monoclinic HfO₂ in P2₁/c, Ni_Hf defect, charge +2, spin 1, about C1 symmetry, nucleus: O with 3 Hf at 2.02 to 2.18 Å, 2.76 Å from the atom with the most spin; HSE06 (remark: a lower, rearranged state exists); oxygen-17 hyperfine interaction tensor eigenvalue closest to zero -0.56 MHz; intermediate-magnitude principal value of the ¹⁷O hyperfine tensor -1.12 MHz; ¹⁷O A-tensor eigenvalue of largest magnitude -12.9 MHz; core contribution to the ¹⁷O Fermi contact term 3.54 MHz
gas-phase reaction HfCpMe3 → HfCpMe2 + Me; ωB97M(2)//PBE0-D3(BJ) (remark: not checked against measurements); reaction enthalpy for bond cleavage at 298 K 332.8 kJ mol⁻¹